First-principles data

r²SCAN run on ferrite (iron) finished: saturation magnetisation μ_0M_s = 2.62 T, spin polarization at EF = -66 % [measured: saturation magnetisation 2.187 T (saturation at 0 K)]
r2SCAN+U run on Ni2AlO4 in Fd-3m finished: saturation magnetisation μ_0M_s = 0.52 T, spin polarization at EF = 100 %
r²SCAN run on Y2Sc4Al3C3 in C2/c finished: saturation magnetisation μ_0M_s = 0.052 T, spin polarization at EF = -18 %
r²SCAN run on Sr4Ti4O11 in Amm2 finished: saturation magnetisation μ_0M_s = 0.092 T, spin polarization at EF = 62 %